DFT results

## monoclinic P21/c Hf0.75Zr0.25O2 with 6.25% cation-site Sc doping and 1.56% of O sites vacant for charge compensation, unstressed, disorder represented by a single Hf23Zr7Sc2O63 quasirandom cell
HSE06 results
remark: not checked against measurements
computed bandgap (counting any defect levels): 5.20 eV

## Pca2₁ ZrO2 with In on 3.12% and Ta on 3.12% of the cation sites, unstressed, disorder represented by a single Zr30InTaO64 quasirandom cell
HSE06 on r2SCAN+rVV10 geometries results
remark: not checked against measurements
computed bandgap (counting any defect levels): 5.25 eV

## polar orthorhombic HfO2 (space group 29) with cation-site Gd at 6.25% and compensating O vacancies on 1.56% of the O sublattice, (111) growth plane, -2% biaxial strain, disorder represented by a single quasi-random Hf30Gd2O63 supercell
r2SCAN+rVV10 results
remark: not checked against measurements; 4f levels left out
computed bandgap (counting any defect levels): 3.75 eV

## wurtzite AlN with Mg on 16.7% of the cation sites and Si on 16.7% of the cation sites, (0001) film at +1% biaxial strain, one quasi-random Al32Mg8Si8N48 cell
r2SCAN results
remark: the same calculation in HSE06 missed its lab check
computed bandgap (counting any defect levels): 3.42 eV

## P42/nmc-phase ZrO2 whose cation sites are 6.25% Ga and whose O sites are 1.56% vacant, the vacancies compensating the dopant, film constrained in plane to the (111) net of the polar phase, biaxially strained by -3%, own lowest-energy orientation, alloy modeled by one Zr30Ga2O63 SQS
HSE06 on r2SCAN+rVV10 geometries results
remark: not checked against measurements; the tetragonal cell is distorted, and is tetragonal only on average
computed bandgap (counting any defect levels): 5.43 eV

## P42/nmc-phase ZrO2 whose cation sites are 18.8% Sb and whose O sites are 4.69% vacant, the vacancies compensating the dopant, unstressed, disorder represented by a single Zr26Sb6O61 quasirandom cell
r2SCAN+rVV10 results
remark: not checked against measurements; the tetragonal cell is distorted, and is tetragonal only on average
computed bandgap (counting any defect levels): 3.19 eV

## wurtzite GaN co-doped with Mg (4.17% of cation sites) and Si (4.17% of cation sites), 0 GPa, one Ga44Mg2Si2N48 quasirandom supercell, lowest of the unconstrained ferroelectric switching paths found, 48 formula units
HSE06 on r2SCAN+rVV10 geometries results
computed bandgap (at the transition state): 3.03 eV

## wurtzite-structure Al0.75Sc0.25N with 16.7% of its cation sites occupied by La, (0001)-oriented film at 0% biaxial strain, single Al28Sc12La8N48 special quasirandom structure, lowest unconstrained polarization-switching path found for 48 formula units
HSE06 on r2SCAN+rVV10 geometries results
computed bandgap (at the transition state): 3.16 eV

## monoclinic P21/c Hf0.5Zr0.5O2 with 12.5% cation-site Sc doping and 3.12% of O sites vacant for charge compensation, film constrained in plane to the (111) net of the polar phase, biaxially strained by +2%, own lowest-energy orientation, alloy modeled by one Hf14Zr14Sc4O62 SQS
HSE06 on r2SCAN+rVV10 geometries results
remark: not checked against measurements
computed bandgap (counting any defect levels): 5.12 eV

## 5-layer stack of WS2 in AbA CaC BcB AbA BaB stacking, stacking written from the bottom layer up, anion sites capitalized
HSE06 on r2SCAN+rVV10 geometries results
remark: not checked against measurements
computed bandgap: 1.65 eV

## antipolar Pbca phase of ZrO2 with Bi substituted on 6.25% of the cation sites and 1.56% of the O sites vacant for charge compensation, unstressed, disorder represented by a single Zr30Bi2O63 quasirandom cell
PBEsol results
remark: not checked against measurements
computed bandgap (counting any defect levels): 2.48 eV

## Ce-alloyed polar Pca2₁ Hf0.5Zr0.5O2 with Ce on 6.25% of cation sites, (111) film, -3% biaxial strain, Hf15Zr15Ce2O64 SQS cell, homogeneous polarization switching with polar and spacer layers interchanged
HSE06 on r2SCAN+rVV10 geometries results
computed bandgap (at the transition state): 4.16 eV